Calculated properties

DFT-r2SCAN run on K4Sc3RuO8 [R-3m] finished: energy above hull = 45 meV/atom, cohesive energy = 5.34 eV/atom, density = 4.04 g/cm³